DFT results

Crystal, Space group, Case, Functional, Remark, Result
stibnite (S3Sb2), -, "Au at an interstitial site (Au(i)), chemical potentials referenced to the elemental phases", HSE06, a lower state may be missing; not checked against measurements, formation energy with Fermi level in mid gap 0.88 eV; most stable charge with Fermi level in mid gap 1 e; formation energy with Fermi level at valence band top (charge +3) -0.45 eV; formation energy with Fermi level at valence band top (charge +1) -0.04 eV; formation energy with Fermi level at valence band top (charge -1) 2.52 eV
indium aluminum arsenide InAl3As4, "P-43m, #215", "Na incorporated on the In sublattice (Na(In)), chemically ordered alloy, elemental reservoirs (Δμi = 0 for all species)", rev-vdW-DF2 with HSE06 band edges, not checked against measurements, formation energy with Fermi level in mid gap 1.53 eV; most stable charge with Fermi level in mid gap -2 e
rutile GeO2, -, "Be incorporated on the Ge sublattice (Be(Ge)), chemical potentials referenced to the elemental phases", r²SCAN with HSE06 band edges, not checked against measurements, formation energy with Fermi level in mid gap 1.56 eV; most stable charge with Fermi level in mid gap -2 e
gallium aluminum phosphide GaAl3P4, "P-43m, #215", "B incorporated on the Ga sublattice (B(Ga)), chemically ordered alloy, elemental reservoirs (Δμi = 0 for all species)", rev-vdW-DF2 with HSE06 band edges, not checked against measurements, formation energy with Fermi level in mid gap 1.19 eV; most stable charge with Fermi level in mid gap 0.00 e
cadmium telluride CdTe, -, "Pd at an interstitial site (Pd(i)), chemical potentials referenced to the elemental phases", rev-vdW-DF2 with HSE06 band edges, a lower state may be missing; not checked against measurements, formation energy with Fermi level in mid gap 0.77 eV; most stable charge with Fermi level in mid gap 0.00 e
indium aluminum phosphide InAlP2, "P-4m2, #115", "Y incorporated on the In sublattice (Y(In)), chemical potentials referenced to the elemental phases", rev-vdW-DF2 with HSE06 band edges, not checked against measurements, formation energy with Fermi level in mid gap -1.05 eV; most stable charge with Fermi level in mid gap 0.00 e
zinc selenide ZnSe, -, "Mn incorporated on the Zn sublattice (Mn(Zn)), chemical potentials referenced to the elemental phases", rev-vdW-DF2 with HSE06 band edges, not checked against measurements, formation energy with Fermi level in mid gap 0.59 eV; most stable charge with Fermi level in mid gap 0.00 e
gallium aluminum arsenide Ga7AlAs8, "F-43m, #216", "Cr at an interstitial site (Cr(i)), chemically ordered alloy, elemental reservoirs (Δμi = 0 for all species)", r²SCAN with HSE06 band edges, a lower state may be missing; not checked against measurements, formation energy with Fermi level in mid gap 1.88 eV; most stable charge with Fermi level in mid gap 1 e
monoclinic As2Se3, P21/c, "Ni on As's site, on the 4e site with 3 Se neighbours at a mean 2.42 Å, with the pure elements as reservoirs", rev-vdW-DF2 with HSE06 band edges, not checked against measurements, formation energy with Fermi level in mid gap 0.98 eV; most stable charge with Fermi level in mid gap 0.00 e